Simulation summary

orthorhombic ordered Zr$_{2.5}$Ti$_{1.5}$PdAu (Imm2) by DFT-PBEsol → bulk modulus 137 GPa
orthorhombic indium hafnium oxide (In$_{2}$HfO$_{5}$) (Cmcm), (001) surface plane, d$_{slab}$ = 16.1 Å by DFT-PBEsol → ionisation energy 6.13 eV
orthorhombic mercury phosphide (HgP$_{2}$) (Pna2$_{1}$) by SevenNet-l3i5 (machine-learned potential) → enthalpy of formation 0.00 eV per atom
monoclinic ordered In$_{0.25}$Ga$_{0.25}$Al$_{0.5}$N (C2/m), (010) surface plane, d$_{slab}$ = 7.5 Å by MGGAC → ionisation energy 4.60 eV